First-principles data

We ran DFT-HSE06 on B on Ga's site next to Fe on Ga's site in wurtzite GaN (space group P63mc) (charge -1, spin 2, about C1 symmetry, nucleus: Ga with 4 N at 1.91 to 1.97 Å, 3.23 Å from the atom with the most spin, mean of 2 alike) (remark: the isotropic part lacks core polarization) and found that its A_iso(⁶⁹Ga) is 7.56 MHz and its anisotropic part (A∥ − a_iso)/2 of the ⁶⁹Ga hyperfine interaction is 0.66 MHz.